Calculated properties

[r2SCAN] La2Co2Cl (P-6m2) (remark: the magnetic order is undecided): largest atomic magnetic moment = 1.69 μB, saturation magnetization = 0.25 T, magnitude of the spin polarisation of the Fermi-level density of states = 48 %, magnetic energy difference ΔE = E_other − E_FM (lowest-energy other order) = 2 meV per magnetic atom
[r²SCAN+U] Sr2MnHfO6 (I4/m): largest atomic magnetic moment = 2.57 μB, saturation magnetization = 0.00 T, magnetic energy difference ΔE = E_other − E_FM (lowest-energy other order) = -13 meV per magnetic atom